## DyHgPb in P-62m, #189
DFT-r2SCAN results
remark: 4f moments left out
net spin moment: 0.00 μB per atom

## NaBeSb in P6_3/mmc, #194
DFT-r2SCAN results
net spin moment: 0.00 μB per atom